compound; space group; system; observed; functional; remark; result
TaW(100) slab; #65; 6.4 Å film; -; DFT (r2SCAN); -; surface energy 3.8 J/m^2
AuCuFe2Bi2; P-4m2; (001) surface, 7.6 Å film; -; DFT (PBE); -; surface energy 0.4 J/m^2
GaInSSe; #160; substitutional Cl on the S site (next to 3 In), 1 in 8; -; rev-vdW-DF2; doubtful; "M_tot per cell 0.495 μB; largest local magnetic moment (spin contribution) 0.025 μB"
BrPTi2(11-20) slab; #187; 8.4 Å film; -; vdW-DF2; -; work function 3.6 eV
ScTiH4; R-3m; neutral Ti vacancy, 24-atom cell, from the pure elements; -; MACE-MPA-0 (machine-learned potential); -; defect formation enthalpy ΔH_f 2.6 eV
AlAsBSb; #160; -; -; hybrid DFT (HSE06); -; calculated E_g^dir 1.811 eV
Hf3Sc; #194; -; -; PW91; doubtful: it includes the strain energy of another functional's geometry; heat of formation 0.0 eV per atom
AsNaZn; #129; neutral antisite Na on the As sublattice, under +2.25% of biaxial strain in the (001) plane, 24-atom cell; -; PBE0; -; "M_tot per cell 0.000 μB; largest local magnetic moment (spin contribution) 0.000 μB"
Bi2RuScO6; R3; Si substituting for Bi (site 1 of 2), 1 in 6; -; DFT (PBEsol); -; "mean dopant-site bond length (CN = 6) 1.856 Å; relative change in mean atomic volume -3.006 %"
SnTe3Zn(11-20) slab; #160; 6.3 Å film; -; DFT (PBEsol); doubtful: the gap is so narrow that the bands may be crossed or inverted; calculated bandgap energy 0.1 eV
As2LaNi2; #67; substitutional Cr on the Ni site (4-fold site), 1 in 12; -; MS2; -; "DOS within ~0.4 eV of E_F 0.466 states/eV per atom; spin polarization around the Fermi energy 1.70 %; M_tot per cell 3.329 μB; largest local magnetic moment (spin contribution) 2.961 μB"
As2Ga3InP2; #8; -; -; DFT (PBEsol); -; "lattice constant a 13.25 Å; lattice parameter b 3.997 Å; unit-cell edge length c 6.939 Å; density 4.915 g cm⁻³; average nearest-neighbor distance 2.399 Å; β (conventional cell) 99.94 deg"
Na2NbO6Ta; #5; -; -; SevenNet-l3i5 (machine-learned potential); -; "Hill shear modulus 24.69 GPa; Hill-averaged Young's modulus 66.02 GPa; maximum zone-centre vibrational frequency of the computational cell 717.8 1/cm; ν (Hill average) 0.337; longitudinal wave velocity of the polycrystalline aggregate 4.526 km/s; polycrystalline shear wave velocity 2.244 km/s"
rock salt MgO(001) slab; -; 6.4 Å film; surface energy 1.2 J/m² (rock-salt, (001) face); vdW-DF; -; surface energy 1.1 J/m^2
vacancy-ordered double perovskite Cs2SnCl6; Fm-3m; (111) surface, 12.4 Å film; -; DFT (PBE); -; surface energy 0.1 J/m^2
BrCl3N4Zr4; -; neutral antisite Br on the Cl sublattice (site 2 of 2) in a sheet, 36-atom cell; -; DFT (r2SCAN); doubtful; ionization energy 6.8 eV